Simulation summary

Formula, Symmetry, Case, Method, Remark, Result
NaTl-type ZnLi, -, "(001) single crystal, transport along [110], fully diffuse surface scattering (p = 0)", r2SCAN + a Boltzmann size-effect model, not checked against measurements; its bulk resistivity comes from a calculation that missed its lab check, square-wire resistivity at 295 K and 5 nm linewidth 24.6 micro-ohm cm; square-wire resistivity at 295 K and 10 nm linewidth 15.7 micro-ohm cm; square-wire resistivity at 295 K and 20 nm linewidth 11.2 micro-ohm cm
Li2IrIn, F-43m, "(110) top surface, current in that plane and perpendicular to [1-10], single crystal with fully diffuse surfaces", r2SCAN + a Boltzmann size-effect model, not checked against measurements; its bulk resistivity comes from a calculation that missed its lab check, square-wire resistivity at 295 K and 5 nm linewidth 34.8 micro-ohm cm; square-wire resistivity at 295 K and 10 nm linewidth 21.2 micro-ohm cm; square-wire resistivity at 295 K and 20 nm linewidth 14.2 micro-ohm cm
Ru2MgSc3, No. 123, "(001) single crystal, in-plane transport perpendicular to [100], fully diffuse surface scattering (p = 0)", r2SCAN + a Boltzmann size-effect model, not checked against measurements; its bulk resistivity comes from a calculation that missed its lab check, square-wire resistivity at 295 K and 5 nm linewidth 28.2 micro-ohm cm; square-wire resistivity at 295 K and 10 nm linewidth 20.5 micro-ohm cm; square-wire resistivity at 295 K and 20 nm linewidth 16.5 micro-ohm cm
Cu2ScSi2, No. 139, "(101) single crystal, in-plane transport perpendicular to [010], fully diffuse surface scattering (p = 0)", r2SCAN + a Boltzmann size-effect model, not checked against measurements; its bulk resistivity comes from a calculation that missed its lab check, square-wire resistivity at 295 K and 5 nm linewidth 45.7 micro-ohm cm; square-wire resistivity at 295 K and 10 nm linewidth 28.2 micro-ohm cm; square-wire resistivity at 295 K and 20 nm linewidth 19.2 micro-ohm cm
Pd5MgP, No. 123, "(111) single crystal, transport along [1-10], fully diffuse surface scattering (p = 0)", r2SCAN + a Boltzmann size-effect model, not checked against measurements; its bulk resistivity comes from a calculation that missed its lab check, square-wire resistivity at 295 K and 5 nm linewidth 55.1 micro-ohm cm; square-wire resistivity at 295 K and 10 nm linewidth 34.2 micro-ohm cm; square-wire resistivity at 295 K and 20 nm linewidth 23.2 micro-ohm cm
Ru3ScC, No. 221, "orientation-averaged, single crystal, diffuse surface scattering (p = 0)", r2SCAN+SOC + a Boltzmann size-effect model, not checked against measurements; its bulk resistivity comes from a calculation that missed its lab check, square-wire resistivity at 295 K and 5 nm linewidth 40.0 micro-ohm cm; square-wire resistivity at 295 K and 10 nm linewidth 26.8 micro-ohm cm; square-wire resistivity at 295 K and 20 nm linewidth 20.1 micro-ohm cm; square-wire resistivity at 295 K and 50 nm linewidth 16.0 micro-ohm cm
D022 Pd3Ta, No. 139, "orientation-averaged, single crystal, diffuse surface scattering (p = 0)", PBEsol + a Boltzmann size-effect model, not checked against measurements; its bulk resistivity comes from a calculation that missed its lab check, square-wire resistivity at 295 K and 5 nm linewidth 39.8 micro-ohm cm; square-wire resistivity at 295 K and 10 nm linewidth 24.7 micro-ohm cm; square-wire resistivity at 295 K and 20 nm linewidth 16.9 micro-ohm cm; square-wire resistivity at 295 K and 50 nm linewidth 12.4 micro-ohm cm
HfCo2Si2, I4/mmm, "(001) top surface, current in that plane and perpendicular to [100], single crystal with fully diffuse surfaces", r2SCAN + a Boltzmann size-effect model, not checked against measurements; its bulk resistivity comes from a calculation that missed its lab check, square-wire resistivity at 295 K and 5 nm linewidth 54.6 micro-ohm cm; square-wire resistivity at 295 K and 10 nm linewidth 36.7 micro-ohm cm; square-wire resistivity at 295 K and 20 nm linewidth 27.1 micro-ohm cm
CrB-type CaSi, -, "(010) single crystal, in-plane transport perpendicular to [001], fully diffuse surface scattering (p = 0)", r2SCAN + a Boltzmann size-effect model, not checked against measurements; its bulk resistivity comes from a calculation that missed its lab check, square-wire resistivity at 295 K and 5 nm linewidth 91.2 micro-ohm cm; square-wire resistivity at 295 K and 10 nm linewidth 65.4 micro-ohm cm; square-wire resistivity at 295 K and 20 nm linewidth 52.1 micro-ohm cm
AlTa2C MAX phase, -, "(10-10) single crystal, in-plane transport perpendicular to [-12-10], fully diffuse surface scattering (p = 0)", r2SCAN + a Boltzmann size-effect model, not checked against measurements; its bulk resistivity comes from a calculation that missed its lab check, square-wire resistivity at 295 K and 5 nm linewidth 154 micro-ohm cm; square-wire resistivity at 295 K and 10 nm linewidth 104 micro-ohm cm; square-wire resistivity at 295 K and 20 nm linewidth 77.4 micro-ohm cm
alpha′-InAg3, No. 221, "(001) single crystal, transport along [100], fully diffuse surface scattering (p = 0)", r2SCAN + a Boltzmann size-effect model, not checked against measurements; its bulk resistivity comes from a calculation that missed its lab check, square-wire resistivity at 295 K and 5 nm linewidth 22.6 micro-ohm cm; square-wire resistivity at 295 K and 10 nm linewidth 14.0 micro-ohm cm; square-wire resistivity at 295 K and 20 nm linewidth 9.66 micro-ohm cm
Co2CaSi2, No. 139, "(100) single crystal, transport along [010], fully diffuse surface scattering (p = 0)", r2SCAN + a Boltzmann size-effect model, not checked against measurements; its bulk resistivity comes from a calculation that missed its lab check, square-wire resistivity at 295 K and 5 nm linewidth 59.2 micro-ohm cm; square-wire resistivity at 295 K and 10 nm linewidth 36.2 micro-ohm cm; square-wire resistivity at 295 K and 20 nm linewidth 24.6 micro-ohm cm
Cu2As, No. 129, "(001) single crystal, transport along [100], fully diffuse surface scattering (p = 0)", r2SCAN + a Boltzmann size-effect model, not checked against measurements; its bulk resistivity comes from a calculation that missed its lab check, square-wire resistivity at 295 K and 5 nm linewidth 28.2 micro-ohm cm; square-wire resistivity at 295 K and 10 nm linewidth 20.1 micro-ohm cm; square-wire resistivity at 295 K and 20 nm linewidth 16.0 micro-ohm cm
Heusler ZnNi2Ge, -, "(110) single crystal, in-plane transport perpendicular to [1-10], fully diffuse surface scattering (p = 0)", r2SCAN + a Boltzmann size-effect model, not checked against measurements; its bulk resistivity comes from a calculation that missed its lab check, square-wire resistivity at 295 K and 5 nm linewidth 32.6 micro-ohm cm; square-wire resistivity at 295 K and 10 nm linewidth 23.6 micro-ohm cm; square-wire resistivity at 295 K and 20 nm linewidth 18.8 micro-ohm cm
MgAl2, I41/amd, "averaged over orientations, single crystal with fully diffuse surfaces", RPBE + a Boltzmann size-effect model, not checked against measurements; its bulk resistivity comes from a calculation that missed its lab check, square-wire resistivity at 295 K and 5 nm linewidth 21.6 micro-ohm cm; square-wire resistivity at 295 K and 10 nm linewidth 14.0 micro-ohm cm; square-wire resistivity at 295 K and 20 nm linewidth 10.1 micro-ohm cm; square-wire resistivity at 295 K and 50 nm linewidth 7.84 micro-ohm cm
CaAl4, No. 139, "(101) single crystal, transport along [010], fully diffuse surface scattering (p = 0)", r2SCAN + a Boltzmann size-effect model, not checked against measurements; its bulk resistivity comes from a calculation that missed its lab check, square-wire resistivity at 295 K and 5 nm linewidth 43.8 micro-ohm cm; square-wire resistivity at 295 K and 10 nm linewidth 30.7 micro-ohm cm; square-wire resistivity at 295 K and 20 nm linewidth 24.1 micro-ohm cm
ScGe2, Cmcm, "(010) top surface, current along [001], single crystal with fully diffuse surfaces", r2SCAN + a Boltzmann size-effect model, not checked against measurements; its bulk resistivity comes from a calculation that missed its lab check, square-wire resistivity at 295 K and 5 nm linewidth 31.2 micro-ohm cm; square-wire resistivity at 295 K and 10 nm linewidth 21.8 micro-ohm cm; square-wire resistivity at 295 K and 20 nm linewidth 17.3 micro-ohm cm
half-Heusler MgNiSb, F-43m, "(111) top surface, current along [10-1], single crystal with fully diffuse surfaces", r2SCAN + a Boltzmann size-effect model, not checked against measurements; its bulk resistivity comes from a calculation that missed its lab check, square-wire resistivity at 295 K and 5 nm linewidth 32.0 micro-ohm cm; square-wire resistivity at 295 K and 10 nm linewidth 20.0 micro-ohm cm; square-wire resistivity at 295 K and 20 nm linewidth 14.0 micro-ohm cm
B2 AgSc, No. 221, "(110) single crystal, in-plane transport perpendicular to [001], fully diffuse surface scattering (p = 0)", r2SCAN + a Boltzmann size-effect model, not checked against measurements; its bulk resistivity comes from a calculation that missed its lab check, square-wire resistivity at 295 K and 5 nm linewidth 40.0 micro-ohm cm; square-wire resistivity at 295 K and 10 nm linewidth 28.9 micro-ohm cm; square-wire resistivity at 295 K and 20 nm linewidth 23.7 micro-ohm cm
L11 CuPt, No. 166, "(10-11) single crystal, in-plane transport perpendicular to [-12-10], fully diffuse surface scattering (p = 0)", r2SCAN + a Boltzmann size-effect model, not checked against measurements; its bulk resistivity comes from a calculation that missed its lab check, square-wire resistivity at 295 K and 5 nm linewidth 38.3 micro-ohm cm; square-wire resistivity at 295 K and 10 nm linewidth 21.3 micro-ohm cm; square-wire resistivity at 295 K and 20 nm linewidth 12.8 micro-ohm cm
SnCuMg, No. 216, "(001) single crystal, in-plane transport perpendicular to [110], fully diffuse surface scattering (p = 0)", r2SCAN + a Boltzmann size-effect model, not checked against measurements; its bulk resistivity comes from a calculation that missed its lab check, square-wire resistivity at 295 K and 5 nm linewidth 28.3 micro-ohm cm; square-wire resistivity at 295 K and 10 nm linewidth 16.8 micro-ohm cm; square-wire resistivity at 295 K and 20 nm linewidth 11.1 micro-ohm cm
InMgLi2, No. 225, "orientation-averaged, single crystal, diffuse surface scattering (p = 0)", RPBE + a Boltzmann size-effect model, not checked against measurements; its bulk resistivity comes from a calculation that missed its lab check, square-wire resistivity at 295 K and 5 nm linewidth 33.2 micro-ohm cm; square-wire resistivity at 295 K and 10 nm linewidth 21.5 micro-ohm cm; square-wire resistivity at 295 K and 20 nm linewidth 15.6 micro-ohm cm; square-wire resistivity at 295 K and 50 nm linewidth 12.2 micro-ohm cm
hcp Zn, P63/mmc, "(10-10) top surface, current in that plane and perpendicular to [-12-10], single crystal with fully diffuse surfaces", r2SCAN + a Boltzmann size-effect model, not checked against measurements, square-wire resistivity at 295 K and 5 nm linewidth 20.7 micro-ohm cm; square-wire resistivity at 295 K and 10 nm linewidth 14.3 micro-ohm cm; square-wire resistivity at 295 K and 20 nm linewidth 10.9 micro-ohm cm
Ni2HfSi2, No. 139, "orientation-averaged, single crystal, diffuse surface scattering (p = 0)", RPBE + a Boltzmann size-effect model, not checked against measurements; its bulk resistivity comes from a calculation that missed its lab check, square-wire resistivity at 295 K and 5 nm linewidth 35.4 micro-ohm cm; square-wire resistivity at 295 K and 10 nm linewidth 24.6 micro-ohm cm; square-wire resistivity at 295 K and 20 nm linewidth 19.2 micro-ohm cm; square-wire resistivity at 295 K and 50 nm linewidth 16.1 micro-ohm cm